an orthorhombic Zr$_{2}$ZnN(100) slab [Cmcm] (8.1 Å film) was studied in HISS, where its calculated bandgap equals 0.00 eV.

A neutral platinum vacancy in monoclinic Ir$_{3}$PtGe$_{4}$ [Pm] (32-atom cell, from the pure elements) was studied in PBEsol, where its formation energy equals 1.53 eV.

a tetragonal CaNiCN(100) slab [P4/nmm] (5.1 Å film) was studied in LDA, where its E$_{vac}$ − E$_{F}$ equals 3.32 eV.

Within HSE06, a (110) thin film of Au$_{2}$Al (about 8 Å thick, with Mg for the outermost Al) is found to have a calculated bandgap of 0.00 eV.

Within vdW-DF2, monoclinic HgPtCl$_{6}$ [C2/m] is found to have an electron band mass of 2.11 mₑ.

a tetragonal Hf$_{5}$AlPb$_{2}$(101) slab [I4/mcm] (4.9 Å film) was studied in HSE03, where its near-Fermi-level density of states (DOS, window half-width ≈ 0.2 eV) equals 0.827 states/eV per atom.

A neutral hydrogen interstitial defect in monoclinic CrCo$_{4}$ [C2/m] (30-atom cell, Co-rich) was studied in MACE-MPA-0 (machine-learned potential), where its formation energy equals -0.10 eV.

The (110) surface of inverse Heusler Mn2CoGa [F-43m] (6.0 Å film) was studied in r2SCAN (remark: doubtful: the reference from which the result counts may be unsound), where its surface energy γ equals 1.60 J m⁻².

Within PBEsol, a silicon atom occupying a gallium lattice site in trigonal ordered Sc$_{0.5}$Ga$_{0.5}$N [P3m1] (1 in 9) (remark: doubtful) is found to have a M$_{tot}$ per cell of 0.295 Bohr magnetons and a highest spin magnetic moment among all atomic sites of 0.018 Bohr magnetons.

Within HSE06, a lithium atom occupying an indium lattice site in corundum-type indium sesquioxide [R$\bar{3}$c] (1 in 12) is found to have a substitution energy of 4.58 eV.

Within HSE06, a monoclinic Hf$_{2}$N$_{2}$O(010) slab [P2$_{1}$/m] (6.8 Å film) is found to have an E$_{vac}$ − E$_{CBM}$ of 1.91 eV.

a tetragonal Ag$_{3}$Cu$_{7}$(110) slab [P4mm] (7.7 Å film) was studied in HSE06, where its E$_{vac}$ − E$_{F}$ equals 4.24 eV.

A neutral boron interstitial defect in rhombohedral Sc$_{2}$Co$_{3}$Al [R$\bar{3}$m] (24-atom cell) was studied in r2SCAN (remark: doubtful: a missing or small moment may come from starting with too little spin, or none), where its near-Fermi-level density of states (DOS, window half-width ≈ 0.4 eV) equals 0.868 states/eV per atom.

The (010) surface of Cd2SeTe [Pmc21] (7.7 Å film) was studied in PBEsol, where its ionization energy equals 5.26 eV.

a rhombohedral Na$_{2}$Li$_{2}$SrP$_{2}$(11$\bar{2}$0) slab [R$\bar{3}$m] (8.8 Å film) was studied in r2SCAN+D3(BJ)-ATM, where its ionization energy equals 3.57 eV.

RhBiS2 [R-3m] was studied in PBEsol+SOC, where its near-Fermi-level density of states (DOS, window half-width ≈ 0.4 eV) equals 0.299 states/eV per atom.